Calculated properties

At the r2SCAN+rVV10 level, the etch step Cl2(g) → Cl (on a further Si and its neighbour Si) + Cl (on the site's own Si), with the surface's Si-Si parted (the first reaction of Cl2 near the Si-Si chain bond of (*Si)(*SiF)2SiF) on F-terminated Si(110) (one F per surface Si atom) (in-plane cell area of 1.25 nm²) shows a scissile Cl–Cl bond length in the transition-state geometry of 2.48 angstrom.